With DFT (r2SCAN), we obtain for Ga-site Pd in monoclinic gallium sesquioxide (octahedral Ga site, charge +1) a Pd–O interatomic distance (3 closest O neighbours) of 1.99 Å, a harmonic palladium–oxygen stretch constant for the 3 closest oxygen atoms of 11.3 eV/Å², a 4th shortest Pd–O interatomic distance of 1.99 Å, a Pd–O stretching force constant for the 4th nearest O atom of 11.0 eV/Å², a 5th to 6th shortest Pd–O interatomic distance of 2.03 Å and a bond-stretching force constant k between Pd and its 5th through 6th closest O atoms of 8.8 eV/Å².